Calculated properties

Task: estimate the transition-state theory on rev-vdW-DF2//r²SCAN+rVV10 result for (1,3-cyclohexadiene)(p-cymene)ruthenium adsorbed on a full inhibitor layer of bis(dimethylamino)dimethylsilane (bound by SiMe2(NMe2)2 → SiC6H17N2* + ½ H2; 1.9 per nm²) on clean Ru(0001) surface (1.57 nm² cell) (remark: not checked against measurements; with estimated vibrations).
Answer: log10[k_des,mol (s⁻¹)] at 150 °C 12.7